First-principles data

crystal	space group	method	result
rhombohedral BiAlO3	R3c	the RPA on two polymorphs	random phase approximation correction to the energy above the starting structure 0.0 meV atom⁻¹; E_RPA − E_RPA(start) 0.0 meV atom⁻¹
clinopyroxene magnesium metagermanate	C2/c, #15	the RPA on two polymorphs	random phase approximation correction to the energy above the starting structure 0.0 meV atom⁻¹; E_RPA − E_RPA(start) 0.0 meV atom⁻¹; lowering of the energy above the initial structure by the random-phase approximation (RPA) 0.0 meV atom⁻¹
CaC2-III	C2/m	the RPA on two polymorphs	random phase approximation correction to the energy above the starting structure 0.0 meV atom⁻¹; E_RPA − E_RPA(start) 0.0 meV atom⁻¹
NiAs-type BaO	P63/mmc	the RPA on two polymorphs	random phase approximation correction to the energy above the starting structure 0.0 meV atom⁻¹; E_RPA − E_RPA(start) 0.0 meV atom⁻¹